Computed values

Task: estimate the transition-state theory on RPBE with PBEsol's prefactor result for a single Y adatom on Pd(111) (remark: the same calculation in r2SCAN+rVV10 missed its lab check on barriers; the slab's magnetism may be an artefact).
Answer: jump rate per path along the easiest diffusion direction at 25 °C 5.3e+10 s⁻¹

Task: estimate the HISS result for oxygen-vacancy–nitrogen complex near the interface of an amorphous SiO2 film on amorphous InGaZnO4 (at a depth of 1.3 Å in amorphous InGaZnO4 from interface 1) (remark: one site in one model; a lower structure may be missing; the passivant doesn't stay bonded at the defect; includes a wider rearrangement of the stack; an unsure charge correction; not checked against measurements).
Answer: binding energy with respect to atomic N (positive = exothermic binding) at E_F = E_V of amorphous InGaZnO4 9.52 eV and E_b(N) at E_F = midgap of a-InGaZnO4 (vs. free N atom, E_b > 0 means bound) 4.20 eV

Q: What does r²SCAN ΔSCF on r²SCAN+rVV10 geometries give for a surface Zn atom (bonded to 4 O; 1.3 Å below the adsorbate-free surface's top heavy atom) beside the adsorbed product of the step O-Sn(OMe)3* + H2O → O-Sn(OH)(OMe)2* + MeOH (earlier: Sn(OMe)4 monomer binds at O-H and loses OMe as MeOH) on hydroxylated (0001) surface of wurtzite ZnO with 5.6 bridging OH groups per nm² (areal coverage of 0.92 per square nanometer) (remark: its lab check passed, but had no case like this; the slab has an unscreened polarization field; the slab's own field lowers the top's lines by roughly 0.2 eV against the substrate's; its calibration, in a metal, may not carry over; the product may have lower forms)?
A: The Zn 2p3/2 binding energy (referenced to the vacuum level of the adsorbate-free surface, calibrated to one measured line) is 1024.76 eV.

Q: What does ωB97M-V/SMD//B3LYP-D4 give for HF2⁻-mediated Si–N bond breaking in the SiF3-NHSiF3 cluster model of silicon nitride in water (3 additional explicit water molecules, 1 M etchant, associative mechanism) (remark: this method missed its lab check; a structure keeps a stray imaginary mode)?
A: The ΔG_IM4 relative to the sum of the isolated reactants (adduct, T = 25 °C) is -51.8 kJ/mol.

Q: What does RPBE//rev-vdW-DF2 give for CH3CH2I(ads) → C2H5(ads) + I(ads) on Mo(110) at a Cl precoverage of 8.9 nm⁻² (slab cell with a surface area of 1.12 nm²) (remark: not checked against measurements; the layer rearranges into a higher form than its reference, and a lower one may exist)?
A: The energy of reaction with all species adsorbed separately is 2.03 eV.

Q: What does PBEsol ΔSCF on r²SCAN+rVV10 geometries give for an O atom (in C13H17O4Zr; bonded to 2 O) of the adsorbed product of the step O-Zr(MeCp)2(OMe)* + O3 → O-Zr(MeCp)(OMe)(MeCpO3)* (earlier: Zr(MeCp)2Me(OMe) binds at O-H and loses Me as CH4) on α-cristobalite SiO2(101) surface with 4.9 single silanol groups per nm² (areal coverage of 0.61 per square nanometer) (remark: its lab check passed, but had no case like this; the product may have lower forms; less sure, as electrons probably drifted into a level that the hole pulls down)?
A: The O 1s binding energy (referenced to the vacuum level of the adsorbate-free surface, calibrated to one measured line) is 540.37 eV and the O 1s relative binding energy (substrate line set to zero) is 2.43 eV.

Q: What does transition-state theory on RPBE with r²SCAN+rVV10's prefactor give for a single In adatom at a close-packed step on vicinal W(110) (remark: the same calculation in r2SCAN+rVV10 missed its lab check on barriers)?
A: The per-path rate constant for interlayer hopping down the step at 25 °C is 3.4e+06 s⁻¹, the per-path rate constant for interlayer hopping down the step at 100 °C is 5e+07 s⁻¹, the per-path rate constant for interlayer hopping down the step at 250 °C is 1.1e+09 s⁻¹ and the per-path rate constant for interlayer hopping down the step at 400 °C is 6.1e+09 s⁻¹.

Task: estimate the RPBE//rev-vdW-DF2 result for the reaction SiH3CH3* → CH3* + SiH3* on Si-terminated CoSi2(111) precovered with 0.7 iPr-dad per nm² (1.49 nm² cell, iPr-dad: 1,4-diisopropyl-1,4-diazabutadiene) (remark: the reactant is unbound in this method, so this means little).
Answer: E_a from the adsorbed reactant 2.21 eV

Q: What does harmonic transition-state theory on optB88-vdW//rev-vdW-DF2 give for the elementary step Al(CH3CH(CH2)CH3)2(CH2CHCH2)(ads) → Al(CH3CH(CH2)CH3)(CH2CHCH2)(ads) + CH3CH(CH2)CH3(ads) on the Al termination of NiAl(100) (remark: the same calculation in rev-vdW-DF2 missed its lab check on barriers)?
A: The log10 k_fwd (s⁻¹) at 200 °C is 7.2, the log10 k_fwd (s⁻¹) at 300 °C is 8.1, the log10 k_fwd (s⁻¹) at 400 °C is 8.7, the log₁₀(k_−1/s⁻¹), reverse step, per site with θ = 1 for each reacting adsorbate, T = 300 °C is 3.1 and the log10 of the reactive sticking probability at 300 °C is 0.0.

Task: estimate the RPBE on r²SCAN geometries result for Pd on C's site in HfC (Fm-3m) (remark: not checked against measurements).
Answer: solution energy of Pd relative to bulk Pd and diamond 3.88 eV

Q: What does optB88-vdW//rev-vdW-DF2 give for the elementary step cyclo[CH(SiH2)CHCHCHCH]_ads → Cp_ads + SiH2_ads at the silicon-terminated Mo5Si3(110) surface (remark: not checked against measurements)?
A: The energy of reaction with all species adsorbed separately is 0.51 eV.

Q: What does DD-PBE0 on HSE06 geometries give for S on O's site in β-Ga2O3 (C2/m) (charge +3, spin 1/2, on the O site with 3 Ga at a mean 1.91 Å, about C1 symmetry, nucleus: Ga with 5 O at 1.89 to 2.03 Å and 1 S at 2.51 Å, 2.51 Å from the atom with the most spin) (remark: this charge is never the stable one; the sign means little, as η is near 1)?
A: The ⁶⁹Ga nuclear quadrupole coupling eQV_zz/h is -10.8 MHz.

Task: estimate the LAK on r²SCAN geometries result for an O atom (neighbours Zn at 1.95 Å (which has 4 O), Zn at 1.95 Å (4 O), Zn at 1.98 Å (3 O), Zn at 2.03 Å (4 O); 2.63 Å from the defect) at an O vacancy (charge +1; the missing O was bonded to 4 Zn; nearest metals Zn at 1.8 Å, Zn at 2.1 Å, Zn at 3.1 Å, Zn at 3.2 Å and In at 3.4 Å) in non-crystalline In–Ga–Zn oxide with [In]:[Ga]:[Zn] = 1:1:4 (remark: not checked against measurements; a learned potential made the glass; it may ionize in a larger cell; this form is never the stable one in HSE06).
Answer: contact hyperfine parameter for O-17 -78.3 MHz, smallest-magnitude principal value of the ¹⁷O hyperfine tensor -68.0 MHz, principal ¹⁷O HFCC (middle in magnitude) -68.4 MHz and largest-magnitude principal component of the oxygen-17 hyperfine interaction -98.5 MHz

Q: What does HSE give for Al on Zr's site next to Al on Zr's site in monoclinic ZrO2 (P21/c) (charge -1, spin 1/2, about C1 symmetry, nucleus: Zr with 7 O at 2.09 to 2.25 Å, 3.42 Å from the atom with the most spin) (remark: this charge is never the stable one)?
A: The net unpaired spin inside the atomic Voronoi polyhedron is -0.003 electrons, the l = 0 projected spin population in the atom's PAW sphere is -0.001 electrons and the integrated d spin density inside the atomic PAW sphere is -0.002 electrons.

Task: estimate the harmonic transition-state theory on rev-vdW-DF2 result for SiCl2OCH(CH3)2(a) → SiClOCH(CH3)2(a) + Cl(a) on Ti5Si3(0001)-Si/Ti (remark: this method missed its lab check on barriers; the program warned about an electronic state; further bonds break past the saddle).
Answer: log10 k_fwd (s⁻¹) at 200 °C 4.3, log10 k_fwd (s⁻¹) at 300 °C 5.8, log10 k_fwd (s⁻¹) at 400 °C 6.9 and log₁₀(k_−1/s⁻¹), reverse step, per site with θ = 1 for each reacting adsorbate, T = 300 °C -6.3

Q: What does TASK on r²SCAN+rVV10 geometries give for a shorted capacitor of polar (Pca21) Hf0.5Zr0.5O2 (001) on Ti-ended TiN(111) and under Pd(111) (8 cation planes thick, ordered alloy, rock-salt TiN and fcc Pd strained to fit the film, abrupt single-domain model, polarization counted from cubic fluorite, polarized away from the top interface) (remark: not checked against measurements; the top electrode is strained by up to 5.4%; the film became distorted at an interface)?
A: The E_z in the film (+z along the out-of-plane polarization) is -10.8 MV/cm.

Task: estimate the RPBE on rescaled r²SCAN geometries result for a free-standing 1.32 nm diameter [100] nanowire of ZrSi2 (Cmcm) (30 atoms per repeat, as Zr10Si20, 300 K, current along the wire) (remark: not checked against measurements; partly reconstructed from the ideal cut).
Answer: ballistic Landauer conductance at μ − E_F = -0.2 eV 5.75 G₀, ballistic Landauer conductance at μ − E_F = -0.1 eV 3.25 G₀, ballistic Landauer conductance at μ − E_F = +0.1 eV 4.71 G₀ and ballistic Landauer conductance at μ − E_F = +0.2 eV 5.65 G₀

Q: What does transition-state theory on PBEsol with r²SCAN+rVV10's prefactor give for a single Ni adatom on Au(111) under 1.5% of biaxial compression (remark: not checked against measurements; only a scale, as the barrier is under 3 kT)?
A: The jump rate per path along the easiest diffusion direction at 400 °C is 2.7e+11 s⁻¹.

Task: estimate the HSE result for He migration by the interstitial mechanism in zinc-blende GaP (F-43m) (path: the lowest for long-range travel, charge 0) (remark: not checked against measurements).
Answer: barrier height for migration 0.74 eV, volume of migration, defined as +∂E_m/∂p 2.4 Å3, rate of change of the diffusion barrier with equibiaxial tensile strain in the (001) plane -15 meV/%, minimum strain derivative of the migration barrier over orientations, uniaxial stress along [110] (tensile strain positive) -26 meV/% and (∂E_m/∂ε)_max over orientations, uniaxial stress along [110], tension positive 12 meV/%

Q: What does HISS give for substitutional tellurium on the oxygen site in sapphire (Al2O3) (total spin moment of 0 μB in the +2 charge state and 1 μB in the +1 charge state) (remark: such values missed their lab check)?
A: The energy released on relaxing charge state +2 from the equilibrium geometry of charge state +1 to its own is 1.87 eV, the dimensionless Huang–Rhys coupling constant S for the defect relaxing in charge state +2 from its charge +1 geometry is 35, the 1D effective phonon energy ħΩ, charge +2, +2/+1 CCD is 48 meV, the energy released on relaxing charge state +1 from the equilibrium geometry of charge state +2 to its own is 1.99 eV, the dimensionless Huang–Rhys coupling constant S for the defect relaxing in charge state +1 from its charge +2 geometry is 44 and the 1D effective phonon energy ħΩ, charge +1, +2/+1 CCD is 40 meV.

Q: What does r²SCAN+rVV10//rev-vdW-DF2 give for the reaction CH3* → CH2* + H* on Al-terminated γ-TiAl(110) precovered with 10.2 CH3 per nm² (1.37 nm² cell) (remark: the same calculation in rev-vdW-DF2 missed its lab check on clean surfaces' barriers; the layer has a lower arrangement that the search missed; the surface itself rearranges; counts from the reactant's rearranged layer; the top may be too high, as its layer is in a higher form than the reactant's; may include a further rebuilding of the surface; the slab's lower magnetic state isn't used)?
A: The transition-state destabilization relative to the clean surface, both energies referenced to the gas (positive = less stable) is -0.13 eV.

Q: What does transition-state theory on rev-vdW-DF2//r²SCAN+rVV10 give for the ligand transfer F* + Ga(CH3)3 → CH3* + GaF(CH3)2, which hands CH3 to a top Al atom (originally bonded to 4 F and 2 O) on AlOF in the amorphous phase (1.39 nm² slab cell) (remark: r2SCAN+rVV10 missed its lab check on barriers; a higher saddle may lie on the way; a lower path may exist; one site of one small amorphous model; the barrier may be largely the molecule's release from another site; the products lie above the transition state; the starting site has a lower form)?
A: The log10 of the rate constant (s⁻¹) from the adsorbed state at 150 °C is 2.8, the log10 of the rate constant (s⁻¹) from the adsorbed state at 250 °C is 4.6 and the log10 of the rate constant (s⁻¹) from the adsorbed state at 350 °C is 5.7.

Q: What does DD-r²SCAN give for a sulfur substitutional in Ge (ground-state configuration in each charge state)?
A: The isotropic elastic dipole in charge state +2 with the Fermi level at the VBM (positive for lattice expansion) is 2.1 eV.

Task: estimate the r²SCAN on HSE06 geometries result for the aluminum-aluminum pair (Al_Ge–Al_Ge) in rutile GeO2 (P42/mnm) (charge 0, spin 1, about Cs symmetry, nucleus: O with 1 Ge at 1.97 Å and 2 Al at 1.98 to 2.02 Å, with the most spin) (remark: in a test radical the isotropic part was over 25% off the all-electron value).
Answer: ¹⁷O isotropic hyperfine coupling constant -45.5 MHz and anisotropic ¹⁷O hyperfine coupling constant b (A∥ = a + 2b) -55.4 MHz

Q: What does PBE0-D4//rev-vdW-DF2 give for solid Cu(C10H12NO)2 (C10H12NO has SMILES CC(C)N=c1cccccc1[O-]) (P41212 molecular crystal, primitive cell of 4 formula units) (remark: the same calculation in rev-vdW-DF2 missed its lab check on differences between like compounds; melting and decomposition are ignored; this method overstates metal-organics' vapor pressures, on average over tenfold)?
A: The log10(p_vap/Pa) at 25 °C is -6.0, the log10(p_vap/Pa) at 150 °C is 1.1, the log10(p_vap/Pa) at 200 °C is 2.9, the log10(p_vap/Pa) at 250 °C is 4.3 and the temperature for a sublimation pressure of 1 Torr is 451 K.

Task: estimate the HISS result for V_Si near the interface of SiO2 on the 4H polytype of SiC, (11-20) face (in 4H-SiC at 0.7 Å from interface 1, a (3C, 1O)-coordinated site) (remark: one site in one model; the defect moves or rebonds away from this site; includes a wider rearrangement of the stack; its rebonding leaves an atom further out short of a bond; the same calculation in HSE06 missed its lab check).
Answer: effective correlation energy U_eff at charge state 0 -0.50 eV, effective correlation energy U_eff at charge state -1 0.51 eV and effective correlation energy U_eff at charge state -2 -0.07 eV

Task: estimate the RPBE//rev-vdW-DF2 result for SiI2* → SiI* + I* on Si-terminated NbSi2(10-12) with 15.6 Si/nm² preadsorbed (slab cell with a surface area of 1.53 nm²) (remark: the layer has a lower arrangement that the search missed; the surface itself rearranges; the layer is metastable; the clean surface's value is doubtful).
Answer: transition-state destabilization relative to the clean surface, both energies referenced to the gas (positive = less stable) 0.06 eV

Task: estimate the LAK on r²SCAN geometries result for Ta-doped Zn2SnO4 (P4122), 12.5% Ta_Sn, 1.5×10²¹ cm⁻³ (non-SOC calculation, ordered array of neutral impurities, host at its undoped r2SCAN lattice constants) (remark: the same calculation in HSE06 missed its lab check).
Answer: Fermi energy E_F above the valence-band maximum (VBM) 3.692 eV, optical band gap widening 1.424 eV, electron Drude effective mass 0.511 m₀ and unscreened Drude plasma energy 2.04 eV

Q: What does PBE0-D3(BJ)/SMD//B3LYP-D4 give for the aqueous cleavage of the Si-N bond of Si(CH3)(NH2)2-NHSiH3 (a cluster model of SiCN) by F⁻ with NH4⁺ (3 further explicit waters, etchant at 1 mol/L, its parts already together, associative path) (remark: this method missed its lab check; in ωB97M-V/SMD it lies below a neighboring minimum, so is no barrier from that side)?
A: The Gibbs free energy of TS2 (2 H transfers) relative to the separated reactants at 25 °C is 45.2 kJ/mol.

Q: What does HSE give for Ca on Ge's site in zinc-blende GeSi (F-43m) (remark: not converged with the cell's size; a charge may not be stable; unreliable, as a larger cell changes the relaxation energy greatly)?
A: The relaxation energy E_rel (hole capture, initial charge -2) is 0.27 eV.

Task: estimate the ωB97X-D3(BJ) result for the gas-phase ligand exchange Cu(Me-amd) + Al(CH3)3 → Cu(CH3) + Al(Me-amd)(CH3)2 (Me-amd: N,N'-dimethylacetamidinate).
Answer: entropy of reaction at 298 K and 1 bar -29.0 J/(mol K)

Q: What does G₀W₀@r²SCAN + r²SCAN relaxation energies give for N on O's site in HfSiO4 (I41/amd) (remark: an unsure finite-size correction; the carriers may be the host's own; a charge may not be stable; the host's gap may be too narrow; not converged with the cell's size; not checked against measurements)?
A: The (5+/4+) charge transition level above the VBM is 0.52 eV.